Simulation summary

formula, case, functional, remark, result
unsupported 3-cation-layer HfO2 (101) slab cleaved from the tetragonal P42/nmc phase, "indexed on a 3.6 × 3.6 × 5.2 Å cell, bare", r²SCAN on r²SCAN+rVV10 geometries, not checked against measurements, surface energy (mean of both faces) 1.30 J/m²; energy relative to the bulk monoclinic (P21/c) phase 754.5 meV per cation; energy of the crystal that it was cut from relative to the bulk monoclinic (P21/c) phase 147.5 meV per cation; magnitude of the difference between its faces' vacuum levels 0.00 eV
freestanding (-101)-oriented monoclinic Hf0.5Zr0.5O2 (P21/c) thin film with a thickness of 8 cation layers, "Hf and Zr in alternate planes, with 1 × (O replaced by 2 F) on each face per 35 Å² cell", HSE06 on r²SCAN+rVV10 geometries, not checked against measurements, "surface energy (mean of both faces, relative to the crystal and free HF and H2O at 0 K) 0.16 J/m²; energy relative to the bulk monoclinic (P21/c) phase and free HF and H2O at 0 K 44.1 meV per cation; energy change from the bare film (per O replaced by 2 F, taking up HF and giving off H2O, negative if favorable) -2.732 eV; magnitude of the difference between its faces' vacuum levels 0.00 eV; change in ionisation energy from the bare film (from the bulk band edge, mean of both faces) 2.09 eV"
unsupported 8-cation-layer ZrO2 (201) slab cleaved from the antipolar Pbca phase, "indexed on a 10.1 × 5.3 × 5.1 Å cell, bare", one-shot HSE06 on r²SCAN+rVV10 orbitals and geometries, not checked against measurements, surface energy (mean of both faces) 1.45 J/m²; energy relative to the bulk monoclinic (P21/c) phase 479.6 meV per cation; energy of the crystal that it was cut from relative to the bulk monoclinic (P21/c) phase 54.5 meV per cation